Calculated properties

r2SCAN+rVV10 run on ruthenium aluminide (110)/β-gallia-structured alumina(100) (remark: this method failed a lab check: a work of adhesion's change between two substrates) finished: work of separation = 0.64 J/m2, min(W_sep, 2γ_metal) = 0.64 J/m2, equilibrium contact angle = 140 deg
r2SCAN+rVV10 run on sodium iodide (110)/gadolinium aluminate (100) finished: work of separation = 0.59 J/m2, shortest interatomic distance across the interface = 2.25 Å, interfacial dipole = -0.15 eV
r2SCAN+rVV10 run on yttrium tantalate (001)/zinc selenide (110) finished: work of separation = 0.74 J/m2, shortest interatomic distance across the interface = 1.98 Å, interfacial dipole = 0.05 eV
r2SCAN+rVV10 run on potassium(110)/zinc blende-structured silicon carbide (110) (remark: this method failed its lab check) finished: work of separation = 1.03 J/m2, min(W_sep, 2γ_metal) = 0.26 J/m2, equilibrium contact angle = 0 deg
r2SCAN+rVV10 run on TaRu(101)/tellurium dioxide (101) (remark: this method failed a lab check: work of separation) finished: work of separation = 3.72 J/m2
r2SCAN+rVV10 run on AgMg(110)/titanium monosilicide (001) finished: work of separation = 1.84 J/m2, min(W_sep, 2γ_metal) = 1.84 J/m2, equilibrium contact angle = 47 deg, metal–substrate distance = 2.09 Å
r2SCAN+rVV10 run on SrMg2N2(0001)/t-ZrO2(101) finished: work of separation = 1.96 J/m2, shortest interatomic distance across the interface = 1.87 Å, interfacial dipole = -2.83 eV
r2SCAN+rVV10 run on cobalt aluminide (110)/Ta-terminated ditantalum boride (001) finished: work of separation = 4.59 J/m2, min(W_sep, 2γ_metal) = 4.59 J/m2, equilibrium contact angle = 44 deg, metal–substrate distance = 2.27 Å
r2SCAN+rVV10 run on I4/mmm SrO2(001) on P-4m2 InGaAs2(100) [zincblende (110)] finished: work of separation = 0.59 J/m2, shortest interatomic distance across the interface = 1.74 Å, interfacial dipole = -0.38 eV
r2SCAN+rVV10 run on zirconium(0001)/C-terminated Ti3AlC(001) finished: work of separation = 3.68 J/m2, min(W_sep, 2γ_metal) = 3.68 J/m2, equilibrium contact angle = 27 deg, metal–substrate distance = 2.28 Å
r2SCAN+rVV10 run on β-MoTe2(001)/Nb4O5(100) finished: work of separation = 1.37 J/m2, shortest interatomic distance across the interface = 2.68 Å, contact potential difference = 0.52 eV
r2SCAN+rVV10 run on sodium chloride (100)/MgO2H2(0001) finished: work of separation = 0.28 J/m2, shortest interatomic distance across the interface = 2.33 Å, interfacial dipole = 0.52 eV